{"compound": "m-zirconium(IV) oxide", "system": "point defect C_i, N↑ − N↓ equivalent to 1 μB at q = -1 and 0 μB at q = -2, higher-lying local minimum at q = -1", "method": "HISS", "remark": "one charge is never the lowest (negative U); such values missed their lab check", "vertical emission energy if radiative (electron capture at charge -1) [eV]": 1.07, "vertical photoionization energy (electron release from charge -2) [eV]": 3.44}
{"compound": "ZrSiO4", "space_group": "I41/amd", "system": "vacancy of O next to a vacancy of Zr, charge 0, atom: O with 1 O at 1.49 Å, 1 Si at 1.71 Å and 1 Zr at 2.41 Å, 2.2 Å from the defect", "method": "HSE06 ΔSCF on r²SCAN geometries", "remark": "such values missed their lab check", "core-level O 1s binding-energy shift (relative to the perfect crystal) [eV]": 2.46}
{"compound": "Mo-doped MgZnO2 (Pmc2₁) with 3.12% of the Mg sites replaced by Mo (6.6×10²⁰ cm⁻³)", "system": "ordered alloy, periodic array of neutral dopants, at the undoped r2SCAN lattice, site symmetry 1, no spin-orbit coupling", "method": "DFT (r2SCAN)", "remark": "not checked against measurements; another form is close in energy, and other methods may prefer it", "Fermi level above the conduction band edge (undoped host with as many electrons in jellium) [eV]": 0.754}
{"compound": "hydroxylated monoclinic HfO2(001) surface (7.6 bridging OH/nm²)", "system": "Si atom (in Cl5Si2; bonded to 3 Cl and Si) of the adsorbed product of the step O-H* + Si2Cl6 → O-Si(SiCl3)Cl2* + HCl (SiCl3 = trichlorosilyl), surface coverage 0.95 nm⁻²", "method": "r²SCAN+rVV10", "remark": "the product may have lower forms", "shortest bond length Si-Cl [Å]": 2.04, "longest bond length Si-Cl [Å]": 2.15, "bond length Si-Si [Å]": 2.39, "height above the adsorbate-free surface's top heavy atom [Å]": 2.4}
{"compound": "BP", "space_group": "F-43m", "system": "P on B's site at the B core of the 30° Shockley partial, Burgers vector 1/6⟨112⟩, line along ⟨110⟩, glide plane (111), core structure: glide set, with its core atoms paired along the line, one defect per 12.8 Å of line", "method": "DFT (r2SCAN)", "distance from P to its nearest atom (in the bulk, charge +2) [Å]": 2.16, "Löwdin charge of P (in the bulk, charge +2) [e]": 0.34}
{"compound": "indium zinc oxide (amorphous, 1 In per 5 Zn)", "system": "In atom (bonded to 5 O; 3.08 Å from the defect) at an O vacancy holding two H (charge 0; as two H on metals; the missing O was bonded to 4 Zn; nearest metals Zn at 1.7 Å, Zn at 2.0 Å, Zn at 2.1 Å, Zn at 2.6 Å and In at 3.1 Å)", "method": "DFT (r2SCAN)", "remark": "such values missed their lab check, which had only other elements; a learned potential made the glass", "quadrupole coupling C_Q of ¹¹⁵In [MHz]": -188, "field-gradient asymmetry η": 0.76}
{"compound": "indium zinc oxide (amorphous, 2 In per 1 Zn)", "system": "O atom (neighbours In at 2.09 Å (which has 5 O), In at 2.12 Å (5 O), In at 2.13 Å (6 O)), quenched structure 1, no defects, broadening of 1 eV, energy axis shifted so the ZnO peak matches experiment", "method": "LAK with a full core hole on r²SCAN geometries", "remark": "not checked against measurements; a learned potential made the glass", "peak cross-section of the O K-edge absorption (1st of 2 peaks) [Mb]": 1.12, "peak cross-section of the O K-edge absorption (2nd of 2 peaks) [Mb]": 0.65}
{"compound": "hydroxylated (0001) surface of α-Al2O3 at a bridging OH coverage of 15.3 nm⁻²", "system": "band of the bend of OH bonded to two Al (mixed with the rock of CH3 bonded to Si; the 3rd highest in wavenumber of 3 such; 5 modes per cell) at the reacting site before the step O-SiMe3* + Al2Me6 → O-Al2Me5* + SiMe4 (earlier: SiMe3(NMe2) binds at O-H and loses NMe2 as HNMe2), lateral cell size 1.4 nm²", "method": "r²SCAN+rVV10", "remark": "not checked against measurements", "infrared intensity (per cell, field normal to the surface) [km/mol]": 26}
{"compound": "adsorbed HI splitting into H* and I* on the Al/Co-terminated CoAl (110) facet precovered with 3.3 I per nm²", "system": "simulation cell of 0.91 nm² in the surface plane", "method": "RPBE//rev-vdW-DF2", "remark": "the saddle is mainly another motion than the bond's breaking; the clean surface's value is doubtful", "energy of the transition state less that on the clean surface, both relative to the gas [eV]": -0.04}
{"compound": "GaMe3 adsorbed on GaAs(110), with one OH on each top Ga and one H on each top As", "system": "coverage 0.74 × 10¹⁴ cm⁻², molecular state", "method": "r²SCAN+rVV10", "remark": "the surface is metastable, as it has a lower form; at best metastable, as a reacted form is lower in r2SCAN+rVV10", "deformation energy of the surface [eV]": 0.17, "deformation energy of the adsorbate [eV]": 0.21, "interaction energy of the deformed adsorbate and surface [eV]": -1.48, "nonlocal dispersion term of the adsorption energy [eV]": -0.32}
{"compound": "BN", "space_group": "F-43m", "system": "Zr migration by the vacancy mechanism, path: the lowest for long-range travel, on B's site, paired with a vacancy of B, charge -2", "method": "DFT-PBEsol", "remark": "not checked against measurements", "lowest principal value of the saddle's elastic dipole less the ground state's orientation average (positive if it expands the crystal) [eV]": -22.4, "middle principal value of the saddle's elastic dipole less the ground state's orientation average (positive if it expands the crystal) [eV]": 6.0, "highest principal value of the saddle's elastic dipole less the ground state's orientation average (positive if it expands the crystal) [eV]": 25.3}
{"compound": "IrSi (iridium monosilicide)", "space_group": "Pnma, No. 62", "system": "point defect Bi_Si, rich limits from the elemental reference phases or the onset of spontaneous vacancy formation, neglecting secondary compound phases", "method": "PBEsol on r²SCAN geometries", "remark": "not checked against measurements", "solution energy (Ir-rich, Bi from bulk Bi) [eV]": 1.45, "solution energy (Si-rich, Bi from bulk Bi) [eV]": 2.91}
{"compound": "Cu (copper)", "space_group": "Fm-3m, No. 225", "system": "random distribution of Ta on the Cu sublattice, N_defects/N_sites = 5.8/100", "method": "DFT-PBEsol", "root-mean-square displacement of the atoms from their lattice sites [Å]": 0.07, "largest principal strain against the perfect crystal at equal volume (in any cell, uncertain by up to 2 points) [%]": 0.4}
{"compound": "HfS2 (P-3m1) with 2.08% of the Hf sites occupied by Ta (3.1×10²⁰ cm⁻³)", "system": "bulk layered host at its undoped r2SCAN+rVV10 lattice constants, regularly spaced neutral dopants, without spin-orbit effects", "method": "LAK on r²SCAN+rVV10 geometries", "remark": "not checked against measurements; its carriers are neither clearly free nor bound; the conduction band edge is ill-defined", "shift on doping of the lowest level into which the conduction band edge splits (majority spin) [eV]": -0.204, "spectral weight of the lowest level into which the conduction band edge splits (majority spin) [%]": 37, "shift on doping of the second-lowest level into which the conduction band edge splits (majority spin) [eV]": 0.043, "spectral weight of the second-lowest level into which the conduction band edge splits (majority spin) [%]": 56}
{"compound": "hafnon (hafnium(IV) silicate)", "system": "Al_Si-Ti_Hf, lowest-energy configuration for each charge state", "method": "DD-r²SCAN", "remark": "the supercell may bias an open shell's anisotropy; not checked against measurements", "slope of the formation energy with tensile biaxial strain in the (001) plane (charge +1, Fermi level at the valence band top) [meV/%]": 103, "slope of the formation energy with tensile strain under uniaxial stress along [100] (charge +1, Fermi level at the valence band top, minimum over orientations) [meV/%]": 38, "slope of the formation energy with tensile strain under uniaxial stress along [100] (charge +1, Fermi level at the valence band top, maximum over orientations) [meV/%]": 60}
{"compound": "S/Ir(100) with 10.2 S atoms nm⁻² adsorbed on the originally clean surface", "system": "reaction H2S(g) → S(surface) + H2(g), lateral cell area of 1.18 nm²", "method": "r²SCAN+rVV10", "remark": "this method missed its lab check", "mean reaction energy (from zero up to this coverage) [eV]": -1.80}
{"compound": "the reaction SiH3Cl* → SiH2Cl* + H* on Si-terminated tetragonal WSi2(112) precovered with 14.5 Si per nm²", "system": "1.24 nm² cell", "method": "harmonic transition-state theory on optB88-vdW//rev-vdW-DF2", "remark": "the same calculation in rev-vdW-DF2 missed its lab check on clean surfaces' barriers; the surface itself rearranges; the layer rearranges into a lower form than its reference; an adsorbed state may be short-lived; the search may have missed a lower arrangement of the layer", "log10 of the forward rate constant in s⁻¹ (200 °C)": 8.1, "log10 of the forward rate constant in s⁻¹ (300 °C)": 8.7, "log10 of the forward rate constant in s⁻¹ (400 °C)": 9.0}
{"compound": "Mo atom dissolved interstitially in amorphous As2Se3", "system": "q = 0, cell-to-cell mean", "method": "DD-PBE0 on r²SCAN geometries", "remark": "not checked against measurements; a learned potential made the glass; a saddle is unconfirmed; a lower path may be missing; the guest binds to a flaw of the glass in some cells; the glass settles at the lowest site, which raises the barrier", "barrier to migrate 10 Å from its lowest site [eV]": 2.42}
{"compound": "Rh(acac)(cod) + SiHCl3 → Rh(SiCl3)(cod) + Hacac (gas phase)", "system": "Hacac: acetylacetone (enol), acac: acetylacetonate, cod: 1,5-cyclooctadiene", "method": "PBE0-D3(BJ)//ωB97X-D3(BJ)", "remark": "not checked against measurements", "transition-state enthalpy at 298 K (relative to the separated reactants, singlet path, step 2 of 2) [kJ/mol]": 56.7}
{"compound": "indium gallium oxide (amorphous, 1 In per 5 Ga)", "system": "O atom (bonded to 3 Ga; 3.56 Å from the defect) at interstitial H (charge -1; as a hydroxyl; nearest metals Ga at 2.4 Å, Ga at 2.5 Å, Ga at 2.5 Å, Ga at 2.7 Å and Ga at 2.8 Å)", "method": "HSE06 on r²SCAN geometries", "remark": "such values missed their lab check; a learned potential made the glass; metals trap two of the electrons, and in HSE06 such forms are almost never as stable as charge +1; the sign means little, as η is near 1", "quadrupole coupling C_Q of ¹⁷O [MHz]": 4.91}
{"compound": "gallium zinc oxide (amorphous, 1 Ga per 1 Zn)", "system": "O atom (bonded to 3 Ga and 1 Zn; to 2 Ga and 1 Zn without the defect; 2.33 Å from the defect) at an O vacancy holding two H (charge +2; as one H on metal and a hydroxyl; the missing O was bonded to 2 Ga and 1 Zn; nearest metals Ga at 1.7 Å, Ga at 1.9 Å, Zn at 2.3 Å, Zn at 2.7 Å and Ga at 3.4 Å)", "method": "DFT (r2SCAN)", "remark": "such values missed their lab check; a learned potential made the glass", "quadrupole coupling C_Q of ¹⁷O [MHz]": -3.83, "field-gradient asymmetry η": 0.17}
{"compound": "gallium zinc oxide (amorphous, 1 Ga per 2 Zn)", "system": "Ga atom (bonded to 4 O; 3.18 Å from the defect) at an O vacancy (charge +2; the missing O was bonded to 3 Zn; nearest metals Zn at 2.1 Å, Zn at 2.7 Å, Zn at 2.7 Å, Ga at 3.2 Å and Zn at 3.3 Å)", "method": "LAK on r²SCAN geometries", "remark": "such values missed their lab check; a learned potential made the glass; includes a lasting rearrangement of the glass", "quadrupole coupling C_Q of ⁷¹Ga [MHz]": -13.4}
{"compound": "gallium zinc oxide (amorphous, 5 Ga per 1 Zn)", "system": "Ga atom (bonded to 4 O; 2.88 Å from the defect) at an O vacancy (charge +2; the missing O was bonded to 3 Ga; nearest metals Ga at 2.3 Å, Ga at 2.3 Å, Ga at 2.9 Å, Ga at 3.0 Å and Zn at 3.3 Å)", "method": "DFT (r2SCAN)", "remark": "not checked against measurements; a learned potential made the glass; includes a lasting rearrangement of the glass; without the cell's charged background, about 0.2 eV higher per unit of positive charge; with the core hole its sign may differ", "initial-state Ga 1s binding-energy shift (relative to its element's mean in the defect-free film) [eV]": 0.59, "initial-state Ga 1s binding-energy shift (relative to the same atom without the defect) [eV]": 0.47}
{"compound": "Mo(110) with one threefold-site O atom per two top-layer Mo atoms (2×1 periodicity)", "system": "O atom (in C3H7O; bonded to C, and to 3 Mo of the surface) of reacted Ti(OiPr)4 (split into C9H21O3Ti (on Mo and O) and C3H7O (on Mo)), surface coverage 0.55 nm⁻²", "method": "r²SCAN+rVV10", "remark": "other products may be lower", "bond length O-C [Å]": 1.47, "shortest bond length O-Mo (to the surface) [Å]": 2.11, "longest bond length O-Mo (to the surface) [Å]": 2.22, "height above the adsorbate-free surface's top heavy atom [Å]": 0.3}
{"compound": "ZnSe (zinc monoselenide)", "system": "point defect Sb_Zn, +1 charge state, 1 × 10²⁰ defects per cm³, excluding phonon scattering by free carriers", "method": "HSE06 (partly with r²SCAN force constants) + T-matrix and Boltzmann transport", "remark": "the same calculation in r2SCAN missed its lab check on dopants that give free carriers; the defect's scattering is probably a little low; from a small supercell, whose images affect the defect strongly", "lattice thermal conductivity at 300 K (free paths limited by boundaries to 20 nm) [W/(m K)]": 3.17, "lattice thermal conductivity at 300 K (free paths limited by boundaries to 100 nm) [W/(m K)]": 5.17, "lattice thermal conductivity at 300 K (free paths limited by boundaries to 1000 nm) [W/(m K)]": 7.08}
{"compound": "MgZn3Se4", "space_group": "P-43m", "system": "Au on Zn's site, an ordered alloy, in the growth that favours it most, with chemical potentials relative to the elements of 0 eV for Au and -1.44 eV for Zn", "method": "r²SCAN with HSE06 band edges", "remark": "not checked against measurements", "formation energy with Fermi level at valence band top (charge -1) [eV]": 2.31, "formation energy with Fermi level in mid gap [eV]": 0.99}
{"compound": "amorphous In-Ga-Zn oxide (In:Ga:Zn = 2:3:1)", "system": "O atom (neighbours Ga at 1.83 Å (which has 4 O), In at 2.07 Å (6 O), In at 2.19 Å (5 O)), defect-free, quenched sample 6", "method": "r²SCAN ΔSCF", "remark": "not checked against measurements; a learned potential made the glass", "core-level O 1s binding-energy shift (relative to its element's mean in the defect-free film) [eV]": -0.02}
{"compound": "GaN (gallium mononitride)", "system": "Fe_Ga-V_Ga, lowest-energy configuration for each charge state", "method": "DD-r²SCAN", "remark": "the spin is unsure; not checked against measurements", "transition level above valence band (+1/0) [eV]": 0.99, "pressure coefficient of the transition level's height above the valence band (+1/0) [meV/GPa]": -19, "pressure coefficient of the transition level's depth below the conduction band (+1/0) [meV/GPa]": 56}
{"compound": "solid CuBr", "space_group": "F-43m", "system": "etch reaction CuBr(s) + 2 pyridine(g) → CuBr(py)2(g) (py = pyridine)", "method": "ωB97M-V//r²SCAN+rVV10", "remark": "only r2SCAN+rVV10 has a lab check's verdict", "overall reaction energy per atom removed [eV]": 0.15}
{"compound": "SiO2 on Si(001) under 1.5% biaxial compression", "system": "Si atom (bonded to 4 Si at 2.34 to 2.58 Å; 2.1 Å from the defect's centre; 6.3 Å into the Si from the interface) at a Si vacancy (charge -1; spin moment 1 μB; 7.7 Å into the Si from the interface) in a stack", "method": "r²SCAN ΔSCF on HSE06 geometries", "remark": "atoms' shifts narrowly missed their lab check; one small model of the interface; the mean of any spin-split line; the frozen core made Si's shifts 12% too large in test molecules; not converged with the cell's size", "core-level Si 2p binding-energy shift (relative to the mean line inside the Si without the defect) [eV]": -0.68}
{"compound": "α-quartz germanium(IV) oxide", "space_group": "P3121, No. 152", "system": "F_O-Si_Ge, charge +1, atom: O with 1 Si at 1.62 Å and 1 Ge at 1.74 Å, 1.6 Å from the defect", "method": "r²SCAN ΔSCF", "remark": "such values missed their lab check", "core-level O 1s binding-energy shift (relative to the perfect crystal) [eV]": 0.66, "initial-state part of the O 1s shift (relative to the perfect crystal) [eV]": 0.20, "final-state (screening) part of the O 1s shift (relative to the perfect crystal) [eV]": 0.46}
{"compound": "bilayer of GaSe-type Ga2SSe (S-Ga-Ga-Se from the bottom) on GaS sliding from AbbA BccB to AbbA CaaC stacking", "system": "stacking order: bottom → top, anions: uppercase, in-plane lattices: strained to match", "method": "HSE06-D3(BJ) on r²SCAN+rVV10 geometries", "remark": "not checked against measurements", "change in the electrostatic potential step (vacuum above minus below) [mV]": 7.7, "switchable 2D polarization (half the magnitude of the change in the vertical dipole per area) [pC/m]": 0.034}